Electrons in Ba3In2O6 (space group I4/mmm) was studied in HSE06 with spin–orbit coupling, where its maximum PF/τ at 300 K equals 3.1 ×10¹⁰ W/(m K² s), its maximum PF/τ at 600 K equals 8.5 ×10¹⁰ W/(m K² s) and its maximum PF/τ at 900 K equals 14 ×10¹⁰ W/(m K² s).
Within HSE06 with spin–orbit coupling, electrons in IrSbTe (space group P213) is found to have a maximum PF/τ at 300 K of 4.9 ×10¹⁰ W/(m K² s), a maximum PF/τ at 600 K of 22 ×10¹⁰ W/(m K² s) and a maximum PF/τ at 900 K of 48 ×10¹⁰ W/(m K² s).
Electrons in Cd2TeSe (space group P3m1) was studied in HSE06 with spin–orbit coupling, where its maximum PF/τ at 300 K equals 1.3 ×10¹⁰ W/(m K² s), its maximum PF/τ at 600 K equals 3.6 ×10¹⁰ W/(m K² s) and its maximum PF/τ at 900 K equals 6.5 ×10¹⁰ W/(m K² s).
Electrons in Na2AgAs (space group Cmcm) was studied in r²SCAN with spin–orbit coupling (remark: The undoped crystal's own electrons and holes change the coefficient by 10 μV/K or more up to 10¹⁸ per cm³ at 900 K, and the second set's often at heavier doping and lower temperature too. Those values hang on the gap, and on giving electrons and holes the same relaxation time. r2SCAN usually makes a gap too narrow. HSE06 gives these bands a gap of 1.22 eV), where its peak τ-scaled power factor σS²/τ at 300 K under the constraint abs(S) ≥ 100 μV K⁻¹ equals 7.9 ×10¹⁰ W/(m K² s).
Holes in LaAg3Se3 (space group R-3) was studied in HSE06 with spin–orbit coupling, where its peak τ-scaled power factor σS²/τ at 300 K under the constraint abs(S) ≥ 100 μV K⁻¹ equals 7.4 ×10¹⁰ W/(m K² s).
CB electrons in Cu2CdGeTe2Se2 (space group C2) was studied in HSE06 with spin–orbit coupling, where its maximum PF/τ at 300 K equals 4.0 ×10¹⁰ W/(m K² s), its maximum PF/τ at 600 K equals 12 ×10¹⁰ W/(m K² s) and its maximum PF/τ at 900 K equals 22 ×10¹⁰ W/(m K² s).
Holes in cubic CsPbF3 was studied in r²SCAN with spin–orbit coupling, where its maximum PF/τ at 300 K equals 2.3 ×10¹⁰ W/(m K² s), its maximum PF/τ at 600 K equals 6.5 ×10¹⁰ W/(m K² s) and its maximum PF/τ at 900 K equals 12 ×10¹⁰ W/(m K² s).
CB electrons in LiBa4CuO4(CO3)2 (space group I-42m) was studied in HSE06 with spin–orbit coupling, where its maximum PF/τ at 300 K equals 7.6 ×10¹⁰ W/(m K² s), its maximum PF/τ at 600 K equals 14 ×10¹⁰ W/(m K² s) and its maximum PF/τ at 900 K equals 18 ×10¹⁰ W/(m K² s).